[G0W0@r2SCAN, with spin-orbit coupling where it matters, averaged at 300 K, over all directions] ordered Mg0.5Zn0.5SiP2 in I-4: average electron effective mass (G0W0) = 0.381 mₑ
[G0W0@r2SCAN, with spin-orbit coupling where it matters, averaged at 300 K, over all directions] BiGaTe in Pnma: average electron effective mass (G0W0) = 0.176 mₑ
[G0W0@r2SCAN, with spin-orbit coupling where it matters, averaged at 300 K, over all directions] Ag2HgSnTe3S in Cm: average electron effective mass (G0W0) = 0.111 mₑ
[G0W0@r2SCAN, with spin-orbit coupling where it matters, averaged at 300 K, over all directions] Ca2Ti3O8 in C2/m: average electron effective mass (G0W0) = 2.113 mₑ
[G0W0@r2SCAN, with spin-orbit coupling where it matters, averaged at 300 K, over all directions] B-Nb2O5 in C2/c: average electron effective mass (G0W0) = 1.25 mₑ
[G0W0@r2SCAN, with spin-orbit coupling where it matters, averaged at 300 K, over all directions] chalcopyrite AgGaSe2: average electron effective mass (G0W0) = 0.121 mₑ
[G0W0@r2SCAN, with spin-orbit coupling where it matters, averaged at 300 K, over all directions] ordered ZnTe0.2Se0.8 in I-4m2: average electron effective mass (G0W0) = 0.14 mₑ
[G0W0@r2SCAN, with spin-orbit coupling where it matters, averaged at 300 K, over all directions] Cd5TeSe4 in P3m1: average electron effective mass (G0W0) = 0.125 mₑ
[G0W0@r2SCAN, with spin-orbit coupling where it matters, averaged at 300 K, over all directions] bixbyite In2O3 in Ia-3: average electron effective mass (G0W0) = 0.207 mₑ
[G0W0@r2SCAN, with spin-orbit coupling where it matters, averaged at 300 K, over all directions] Ti2SnO6 in P4_2/mnm: average electron effective mass (G0W0) = 1.211 mₑ
[G0W0@r2SCAN, with spin-orbit coupling where it matters, averaged at 300 K, over all directions] AgZn2BO4 in I-42m: average electron effective mass (G0W0) = 0.298 mₑ
[G0W0@r2SCAN, with spin-orbit coupling where it matters, averaged at 300 K, over all directions] chalcopyrite-type BeSiP2: average electron effective mass (G0W0) = 0.36 mₑ